Within DFT (PBEsol), MnNi5Ga4 (P4/mmm) is found to have a density of states within about 0.2 eV of the Fermi level of 0.516 states/eV per atom, a spin polarisation near the Fermi level of -11.20 % and a largest spin moment on one atom of 3.394 μB. Within optB88-vdW, WInOBr4 (C2/m) is found to have a density of states within about 0.2 eV of the Fermi level of 0.823 states/eV per atom. MgMn3SeTe3 (Amm2) (on the lattice of MgZn3SeTe3) was studied in DFT (PBEsol), where its density of states within about 0.2 eV of the Fermi level equals 0.474 states/eV per atom, its spin polarisation near the Fermi level equals -62.41 % and its largest spin moment on one atom equals 4.164 μB. Within vdW-DF3-opt2, dibarium nitride (R-3m) is found to have a density of states within about 0.2 eV of the Fermi level of 0.656 states/eV per atom and a mean Fermi velocity of 2.754 10⁵ m/s. Within r²SCAN+D3(BJ), antimony tritelluride (R-3m) ((10-10) biaxial strain, ε = +1.5%) is found to have a density of states within about 0.2 eV of the Fermi level of 0.260 states/eV per atom, an energy relative to the unstrained cell of 1.981 meV/atom and a mean in-plane stress, positive in tension of 0.774 GPa. Within DFT-LDA, MnCo5Ga2 (I4/mmm) ((110) biaxial strain, ε = +2%) is found to have a density of states within about 0.2 eV of the Fermi level of 0.951 states/eV per atom, a spin polarisation near the Fermi level of -40.51 % and a largest spin moment on one atom of 2.651 μB. Within HLE17, DyAgCu4 (F-43m) (at the lattice parameters of UAgCu4) is found to have a density of states within about 0.2 eV of the Fermi level of 0.872 states/eV per atom, a spin polarisation near the Fermi level of -28.06 % and a largest spin moment on one atom of 4.105 μB. RuNiCu5Al (Pmm2) was studied in DFT (PBEsol), where its density of states within about 0.2 eV of the Fermi level equals 0.758 states/eV per atom. Li2LaSi2 (P4/mmm) was studied in DFT (PBEsol), where its density of states within about 0.2 eV of the Fermi level equals 0.539 states/eV per atom. Within HSE06 hybrid DFT, Pd3TeSSe4 (P3m1) is found to have a density of states within about 0.2 eV of the Fermi level of 0.309 states/eV per atom. PtCuF4 (Immm) (+1.5% axial strain in the [100] direction) was studied in HSE06 hybrid DFT, where its density of states within about 0.2 eV of the Fermi level equals 0.142 states/eV per atom and its spin polarisation near the Fermi level equals -64.63 %. Within r²SCAN-L, Rh5Pt (P-62m) is found to have a density of states within about 0.2 eV of the Fermi level of 1.942 states/eV per atom.